With r2SCAN+rVV10, we obtain for Zr3N3SF (R-3m, No. 166) an energy barrier for interlayer sliding of 51.48 meV/Å^2 and an interlayer sliding barrier (at the harder gap if there are two) of 51.48 meV/Å^2.
With r2SCAN+D4, we obtain for PTeO4F (P4/n, No. 85) an energy barrier for interlayer sliding of 5.76 meV/Å^2 and an interlayer sliding barrier (at the harder gap if there are two) of 5.76 meV/Å^2.
With r2SCAN+U+rVV10, we obtain for V4O3F2 (P-3m1, No. 164) an energy barrier for interlayer sliding of 5.06 meV/Å^2 and an interlayer sliding barrier (at the harder gap if there are two) of 5.06 meV/Å^2.
Calculations on As2TeSe2 (Cm) with r2SCAN+D4 yield an energy barrier for interlayer sliding of 3.72 meV/Å^2 and an interlayer sliding barrier (at the harder gap if there are two) of 3.72 meV/Å^2.
Calculations on LaHCl2 (P63/mmc) with rev-vdW-DF2 yield an energy barrier for interlayer sliding of 1.21 meV/Å^2.